First-principles data

| Formula | Case | Theory | Remark | Internuclear distance of the chlorine-molybdenum bond [Å] | Minimum H···A hydrogen-bond distance with this atom as acceptor A and O as donor [Å] | Vertical distance above the highest heavy atom of the adsorbate-free surface [Å] |
|---|---|---|---|---|---|---|
| OH-terminated α-cristobalite SiO2(101) bearing 4.9 single Si–OH groups per square nanometer | Cl atom (in Cl2H2MoO2; bonded to Mo; accepting 2 H bonds from O) of the adsorbed product of the step O-MoCl3(OH)* + H2O → O-MoCl2(OH)2* + HCl (earlier: MoCl5 binds at O-H and loses Cl as HCl, then H2O replaces the grafted group's Cl with OH, releasing HCl), coverage 0.61 per nm² | r²SCAN+rVV10 | the product may have lower forms | 2.43 | 2.31 | 1.9 |